Computed values

compound  system  functional  remark  result
(O₂)_i in amorphous In–Ga–Zn–O (In:Ga:Zn = 1:3:2)  at a void-edge site hosting molecular O₂ (S = 1) at q = 0, neither O coordinated to a metal  r²SCAN  a learned potential made the glass; not checked against measurements, and a related check on crystals missed; one site in one model  effective correlation energy U_eff -0.22 eV
a Si dangling bond (backed by two Si and one O) near the interface of HfO2/SiO2 on Si(001)  0.6 Å into the Si from interface 1, the upper (001) face of Si against SiO2  HISS  one site in one model; the same calculation in HSE06 failed its lab check  effective correlation energy U for defect charge q = 0 1.19 eV
interstitial hydrogen near the interface of a HfO₂/SiO₂ stack on Si₀.₅Ge₀.₅(001) strained to the Si lattice  0.3 Å into the Si0.5Ge0.5 from interface 1, the upper (001) face of Si0.5Ge0.5 against SiO2, bonded to 1 Ge + 1 Si at charge +1, bonded to 1 Si at charge -1  HSE06  one site in one model; a lower state of another sort isn't counted; this method missed its lab check  effective correlation energy U for defect charge q = 0 -0.22 eV
V_O near the interface of m-ZrO₂ (001) over amorphous SiO₂  depth 1.5 Å into m-ZrO₂ measured from interface 1, 3 Zr neighbours  HSE06  one site in one model; this method missed its lab check  effective correlation energy U for defect charge q = 0 0.89 eV; effective correlation energy U for defect charge q = -1 0.60 eV